1. Na2LiAu3C6 in R32, No. 155: MS2 enthalpy of mixing ΔH_mix from the P-6m2 end members LiAuC2 and NaAuC2 2.413 meV atom⁻¹